Simulation summary

* PdPt6Cu (space group Fm-3m): r²SCAN absorption cross section per unit volume of a small sphere in water from 400 to 700 nm 12 μm²/μm³, absorption cross section per unit volume of a small sphere in water from 700 to 1350 nm 2.1 μm²/μm³
* CsYbAlSe3 (space group Cmcm): r2SCAN+rVV10 electron occupation of the 5p subshell per cesium atom 6.0, EF-referenced center of mass of the occupied Cs 5p partial DOS -10.37 eV, electron occupation of the 5d subshell per ytterbium atom 1.6, electron occupation of the 4f subshell per ytterbium atom 13.7, EF-referenced center of mass of the occupied Yb 4f partial DOS -0.16 eV, electron occupation of the 3p subshell per aluminum atom 1.7